DFT results

Be2CsI5 [C2], substitutional S impurity at the I site (S_I) (site 1 of 3), 1 out of 20 by DFT (PBEsol) → total magnetic moment per cell 1 Bohr magnetons, max. atomic spin moment m_s 0.294 Bohr magnetons
SnGeTe2 [C2], substitutional Tl impurity at the Sn site (Tl_Sn) (site 2 of 3), 1 out of 9 by hybrid DFT (HSE06) → calculated largest energy gap near the Fermi level 0.433 eV, calculated occupied-unoccupied gap 0.000 eV
(110) PuSb2 surface [Cmce], 8.6 Å slab by rVV10 → density of electronic states g(E) within roughly 0.4 eV on either side of the Fermi level 1.958 states/eV per atom, near-E_F spin polarization 83.19 %, max. atomic spin moment m_s 5.046 Bohr magnetons
SnHfO4 [Cmmm] by DFT (PBEsol) → conduction-band effective mass 0.33 m₀